Computed values

[RPBE//rev-vdW-DF2] CCCHO* dissociation to CHCC* + O* at the (100) surface of rhodium: activation barrier from the adsorbed reactant = 1.29 eV
[r2SCAN+rVV10] MoCl5 on the bare (110) surface of rutile SnO2, molecular adsorption, coverage 0.78 nm⁻² (remark: the gap nearly closes, so it's sensitive to the cell and method; at best metastable, as a reacted form is lower in r2SCAN+rVV10): deformation energy of the surface = 0.76 eV, deformation energy of the adsorbate = 1.47 eV, interaction energy of the deformed adsorbate and surface = -4.43 eV, nonlocal dispersion term of the adsorption energy = -0.60 eV, zero-point energy change on adsorption = 0.03 eV, highest harmonic wavenumber of the adsorbate = 415 cm-1
[harmonic transition-state theory on rev-vdW-DF2] reaction Hf(CH3O)(MeCp)* → Hf(CH3O)* + (MeCp)* on Si-terminated HfSi(210) (axes b < c < a) (remark: this method missed its lab check on barriers; DFT didn't follow the whole path): log10 of the forward rate constant in s⁻¹ (200 °C) = -8.6, log10 of the forward rate constant in s⁻¹ (300 °C) = -4.8, log10 of the forward rate constant in s⁻¹ (400 °C) = -2.1, log10 of the backward rate constant in s⁻¹ (300 °C, per site at unit coverages) = 8.9
[PBE0-D3(BJ)//ωB97X-D3(BJ)] gas-phase oxygen transfer Rh(MeCp) + N2O → RhO(MeCp) + N2 (remark: the same calculation in ωB97M-V missed its lab check on activation energies; spin-contaminated; part of the path wasn't followed, so the barrier may be higher; a far lower saddle may exist): transition-state enthalpy at 298 K (relative to the separated reactants, singlet path) = -4.9 kJ/mol
[RPBE] individual Ga atom on the (100) surface of Ir (remark: the same calculation in r2SCAN+rVV10 missed its lab check on barriers): hopping diffusion barrier in the easiest direction = 0.691 eV, barrier for exchange with a surface atom = 1.317 eV
[r2SCAN ΔSCF on r2SCAN+rVV10 geometries] amorphous SiO2 surface at a coverage of 4.1 OH per nm², surface O atom (bonded to Si, and to Sb of the adsorbate; accepting an H bond from O; 0.7 Å below the adsorbate-free surface's top heavy atom; one of 2 alike) beside the adsorbed product of the step O-H* + O-Sb(NMe2)2* → (O)2Sb(NMe2)* + HNMe2 (earlier: Sb(NMe2)3 binds at O-H and loses NMe2 as HNMe2), surface concentration Γ = 0.69 nm⁻² (remark: its lab check passed, but had no case like this; one small patch, and a learned potential made the glass; the surface is metastable, as it has a lower form; the product may have lower forms): initial-state part of the O 1s shift (relative to the substrate's own line) = -0.70 eV
[r2SCAN+rVV10] initially bare MgO(100) after substitution of 11.4 O/nm² by S, 1.41 nm² surface cell (remark: a rebuilt layer, which a real surface needn't reach; from a provisional projection; the slab may be too thin): mean ICOHP of the intact back bonds to O before the modification (surface Mg bonded to 1 S of the added atoms) = -1.41 eV, mean ICOHP of the intact back bonds to O after the modification (surface Mg bonded to 1 S of the added atoms) = -1.41 eV
[r2SCAN on HSE06 geometries] Si, Zn–Co defect pair (Zn_Si–Co_i), charge -1, spin 1, about C3v symmetry, nucleus: Si with 4 Si at 2.34 to 2.39 Å and 1 Co at 2.48 Å, 2.48 Å from the atom with the most spin, mean of 3 alike: net spin on the atom (in its Voronoi cell) = 0.017 electrons
[RPBE] VN (space group Fm-3m), in shear on (001) along [110], other stresses relaxed (remark: not checked against measurements; in r2SCAN the structure is unstable, or nearly so, even before it's strained; earlier instabilities weren't tested): engineering shear strain at the peak stress = 36.4 %
[PBE0-D3(BJ)/SMD//B3LYP-D4] Si–O cleavage reaction Si(CH3)2(OH)–OSiH3 + F⁻ + NH4⁺ in water (cluster model of low-k OSG), 3 additional explicit water molecules, 1 M preassociated etchant, associative pathway (remark: this method missed its lab check): Gibbs energy of the reactant complex relative to the separated reactants (25 °C) = 15.7 kJ/mol, Gibbs energy of the first transition state relative to the separated reactants (Si-F forms, 25 °C) = 68.8 kJ/mol, Gibbs energy of the intermediate relative to the separated reactants (adduct, 25 °C) = 61.9 kJ/mol, Gibbs energy of the second transition state relative to the separated reactants (Si-O breaks, 25 °C) = 75.7 kJ/mol, Gibbs energy of the product complex relative to the separated reactants (25 °C) = 28.9 kJ/mol
[r2SCAN on r2SCAN+rVV10 geometries] hydroxylated monoclinic HfO2(-111), with 2.3 terminal OH and 2.3 bridging OH per nm², adsorbed product of the step O-Ta(NMe2)4* + H2O → O-Ta(NMe2)3(OH)* + HNMe2 (earlier: Ta(NMe2)5 binds at O-H and loses NMe2 as HNMe2), coverage 0.76 per nm² (remark: the product may have lower forms): shift of the vacuum level by the adsorbate (relative to the adsorbate-free surface) = -0.77 eV
[rev-vdW-DF2//r2SCAN+rVV10] β-ZrF4 (100) surface, reaction Zr* + 4 F* + 3 Htfac(g) → Zr vacancy + ZrF(tfac)3(g) + 3 HF(g) (tfac = trifluoroacetylacetonate) at a top Zr atom (originally bonded to 6 F), 1.54 nm² surface cell (remark: r2SCAN+rVV10 missed its lab check on which materials etch): overall reaction energy per atom removed = 2.54 eV